DFT results

1. free-standing (211) slab of antipolar orthorhombic (Pbca) Hf<sub>0.5</sub>Zr<sub>0.5</sub>O<sub>2</sub> with 5 cation layers, indexed with a = 10.0 Å, b = 5.2 Å, c = 5.1 Å, alternating Hf/Zr planes, +3% in-plane biaxial strain, unpassivated: one-shot HSE06 on r²SCAN+rVV10 orbitals and geometries (remark: not checked against measurements; it may have no barrier to the lower form; only metastable; the k-mesh can miss a band edge) electron affinity (EA) from the bulk conduction band minimum, higher-vacuum-level face 2.15 eV, electron affinity E<sub>vac</sub> − E<sub>C</sub> (bulk E<sub>C</sub>, lower of the two faces' vacuum levels) 2.07 eV